crystal; system; theory; remark; core-level O 1s binding-energy shift (relative to its element's mean in the defect-free film) [eV]
amorphous InGaZnO4 (cooled at 270 K/ps); "O atom (neighbours Ga at 1.82 Å (which has 3 O), Ga at 1.95 Å (5 O), In at 2.12 Å (5 O); 2.63 Å from the defect) at an O vacancy holding two H (charge 0; as two H on metals; the missing O was bonded to 2 Ga and 1 Zn; nearest metals Zn at 1.8 Å, Ga at 2.0 Å, Ga at 2.2 Å, In at 3.6 Å and Zn at 3.7 Å)"; r²SCAN ΔSCF; "not checked against measurements; a learned potential made the glass; includes a lasting rearrangement of the glass"; 0.06